CaO₂Sb₂Se₃Sr in Cm by r²SCAN (remark: doubtful: the cell and its end members may not have kept one structure) → energy of mixing from Ca2Sb2O2Se3 and Sr2Sb2O2Se3 in the C2/m structure 2.851 meV/atom